We ran transition-state theory on HSE06-D3(BJ)//r2SCAN+rVV10 on the reaction N-[C6H12BO2]* + MoCl5 → N-MoCl4* + [C6H12BO2]Cl at a full inhibitor layer of pinacolborane (bound by HBpin + H* → BC6H12O2* + H2; 1.7 per nm²) on a-Si3N4 with 4.3 NH2/nm² and 4.3 NH/nm² (1.16 nm² supercell, gas pressure 10 Pa) (remark: not checked against measurements; its edge-sharing tetrahedra may be unusually reactive; its electronic state is in doubt; one patch of a glass that a learned potential made; the slab has a lower form; with estimated vibrations) and found that its log10 of the net rate per site in s⁻¹ at 250 °C, ignoring competing reactions is -13.3, its log10 of the net rate per site in s⁻¹ at 400 °C, ignoring competing reactions is -10.6 and its log10 of the net rate per site in s⁻¹ at 550 °C, ignoring competing reactions is -8.8.